Crystal; Symmetry; Theory; Hyperbolic bandwidth [eV]; Average interband contribution to Im(ε) in the 800–2500 nm range
Mg₃Ni₄Ge₄; Immm; r²SCAN; 0.00; 30